DFT results

We ran HSE06 on a Ca-for-Hf substitution neighboring interstitial H (Ca_Hf–Hᵢ) in monoclinic HfO₂ (charge 0, spin 1/2, about C1 symmetry, nucleus: Hf with 7 O at 2.05 to 2.28 Å, 2.12 Å from the atom with the most spin) (remark: this charge is never the stable one; the isotropic part lacks core polarization) and found that its ¹⁷⁷Hf isotropic hyperfine parameter a_iso is -16.3 MHz and its ¹⁷⁷Hf dipolar HFC A_dip (A∥ = A_iso + 2A_dip) is -0.64 MHz.
When a W-for-Hf substitution (WHf) in ordered Hf₀.₅Zr₀.₅O₂ in #7 (polar orthorhombic phase, Hf and Zr in alternate (001) planes, charge 0, spin 1, about C1 symmetry, nucleus: Hf with 7 O at 2.03 to 2.26 Å, 3.5 Å from the atom with the most spin) is calculated with DD-PBE0 on HSE06 geometries (remark: hardly checked against measurements for such a metal; the isotropic part lacks core polarization), the ¹⁷⁷Hf isotropic hyperfine parameter a_iso is 7.01 MHz and the ¹⁷⁷Hf dipolar HFC A_dip (A∥ = A_iso + 2A_dip) is 0.32 MHz.